Simulation summary

BaW2O6 [C2/m] | DFT-HSE06 | theoretical minimum vertical band gap: 2.596 eV
trigonal CaCd2O3 [P-3m1] | DD-r²SCANH | theoretical minimum vertical band gap: 2.801 eV